First-principles data

1. bulk LiF (Fm-3m), etch reaction LiF(s) + Hhfac(g) → Li(hfac)(g) + HF(g): HSE06-D3(BJ)//r²SCAN+rVV10 (remark: only r2SCAN+rVV10 has a lab check's verdict) overall reaction energy per atom removed 1.99 eV
2. bare (100) facet of MgO, reaction Mg* + 2 HCl(g) + CO(g) → Mg vacancy holding 2 H + MgCl2(CO)(g) at a top Mg atom (originally bonded to 5 O), 1.41 nm² supercell: r²SCAN+rVV10 (remark: not checked against measurements) overall reaction energy per atom removed 0.58 eV